First-principles data

We ran r²SCAN+D3(BJ)-ATM on C14H22CuN4 (P-1) and found that its magnetic moment per atom is 0.02 μB per atom.
When VS<sub>2</sub> (vanadium disulfide) (Fmm2) is calculated with HSE06+D3(BJ), the magnetic moment per atom is 0.33 μB per atom.
When Co<sub>4</sub>Si (I4/m) (parallel spin configuration) is calculated with r²SCAN, the magnetic moment per atom is 1.18 μB per atom.
We ran DFT-LDA on Co2Ag2Cu3 (R3m) (at 9 GPa) and found that its magnetic moment per atom is 0.42 μB per atom.
We ran r²SCAN+rVV10 on V<sub>2</sub>MoSe<sub>4</sub>Te<sub>2</sub> (P3m1) (at the lattice parameters of Ta<sub>2</sub>MoSe<sub>4</sub>Te<sub>2</sub>) and found that its magnetic moment per atom is 0.23 μB per atom.
We ran r²SCAN on MnCo<sub>5</sub>Ga<sub>2</sub> (I4/mmm) and found that its magnetic moment per atom is 1.29 μB per atom.
When Ca<sub>3</sub>HfMn<sub>2</sub>O<sub>9</sub> (P-3m1) is calculated with HSE, the magnetic moment per atom is 0.00 μB per atom.
We ran r²SCAN on VSi<sub>2</sub> (vanadium disilicide) (Fm-3m) and found that its magnetic moment per atom is 0.75 μB per atom.
We ran WC on SrCuCrS<sub>3</sub> (P2<sub>1</sub>/m) (90° spiral magnetic order) and found that its magnetic moment per atom is 0.00 μB per atom.
When LiNiNO<sub>4</sub> (Pnma) is calculated with r²SCAN, the magnetic moment per atom is 0.29 μB per atom.
We ran PBEsol+U+SOC on RbRuF<sub>6</sub> (rubidium hexafluororuthenate(V)) (R-3m) and found that its magnetic moment per atom is 0.37 μB per atom.
When Hf<sub>4</sub>Fe<sub>3</sub>Ir (P4/mmm) is calculated with vdW-DF-cx, the magnetic moment per atom is 0.10 μB per atom.
When tapiolite iron(II) tantalate is calculated with PBEsol+U, the magnetic moment per atom is 0.44 μB per atom.
We ran AM05 on AlB2-type chromium diboride (+1% (0001) biaxial strain) and found that its magnetic moment per atom is 0.08 μB per atom.
We ran GGA-PBEsol on GdPd<sub>2</sub>Ga<sub>3</sub> (P6/mmm) and found that its magnetic moment per atom is 1.17 μB per atom.
When ZrPt<sub>5</sub>Co<sub>2</sub> (I4/mmm) (ferromagnetic configuration) is calculated with GGA-PBEsol, the magnetic moment per atom is 0.58 μB per atom.